First-principles data

Crystal	Symmetry	System	Method	Remark	Result
ZnAl2GeN4	I-42m	Bi substituting for Zn, 1 in 5	LDA	doubtful	total magnetization of the cell 0.007 μ_B; maximum local spin moment 0.000 μ_B
orthorhombic intermetallic RuNi₅	Pmmn, No. 59	-	PBEsol+DMFT	-	largest local d moment surviving at long times in the paramagnet 0.432 μ_B; maximum instantaneous local moment of a d shell 1.588 μ_B; quasi-particle mass in units of the bare band mass 1.788
rhombohedral intermetallic CoPt₂Al₄	R3̄m, No. 166	(0001) facet, slab thickness = 20.3 Å	r²SCAN	-	surface energy per unit area 1.52 J/m²
tetragonal intermetallic CoPdNi₂	P4/mmm, No. 123	(1 1 0) facet, slab thickness = 3.6 Å	HSE12s	doubtful: the cells may be in different spin or electronic states, so their differences needn't come from the stated change	magnetic moment 1.13 Bohr magnetons per atom
orthorhombic Hf₃InN (hafnium indium nitride)	Cmcm, No. 63	neutral hafnium monovacancy (V_{Hf}) (14-fold site), calculated in a cell of 30 atoms	HSE	-	electronic density of states near the Fermi level (within about 0.4 eV) 0.386 states/eV per atom
WCrB	Immm	(100) surface, 6.1 Å film	r²SCAN	-	surface energy per unit area 4.19 J/m²
orthorhombic TiMoSi (titanium molybdenum silicide)	Pnma, No. 62	-	r²SCAN	-	lattice parameter along the a axis 6.729 Å; b-axis lattice constant 3.349 Å; c-axis lattice parameter 8.056 Å; density ρ 6.290 g/cm^3; average distance from each atom to its closest neighbor 2.517 Å; min. internuclear distance 2.468 Å
Pd2NiSiGe3	Cm	-	HSE	-	electronic density of states near the Fermi level (within about 0.4 eV) 0.301 states/eV per atom
cubic KVCl₆ (potassium vanadium chloride)	F4̄3m, No. 216	(1 1 0) facet, slab thickness = 10.2 Å	HSE	-	electron affinity 6.08 eV
rhombohedral ZnTe (zinc telluride)	R3̄m, No. 166	neutral tellurium monovacancy (V_{Te}), tellurium-rich, 28 atoms/cell	r2SCAN+rVV10	-	defect formation energy 2.42 eV
trigonal KScSe₂ (potassium scandium selenide)	P3̄m1, No. 164	-	GGA-PBEsol	-	ΔH_f -1.61 eV atom⁻¹
InGa6As4Sb3	P1	-	r²SCAN	-	lattice parameter along the a axis 4.193 Å; b-axis lattice constant 7.271 Å; c-axis lattice parameter 12.54 Å
rhombohedral LiMgH₃ (lithium magnesium hydride)	R3̄, No. 148	-	HSE	-	calculated direct band gap 5.249 eV
trigonal NbB₂ (niobium boride)	P3̄m1, No. 164	selenium on the boron site (Se_{B}), substituted fraction x = 1/36	MACE-MPA-0 (machine-learned potential)	-	substitutional energy 4.29 eV
rhombohedral SrNiSi₂ (strontium nickel silicide)	R3̄m, No. 166	(101̄0) facet, slab thickness = 5.6 Å	TM	doubtful	electronic density of states near the Fermi level (within about 0.2 eV) 0.421 states/eV per atom
orthorhombic Pb₅SSe₂Te₂	Imm2, No. 44	(1 0 0) facet, slab thickness = 8.8 Å	GGA-PBEsol	-	surface energy per unit area 0.33 J/m²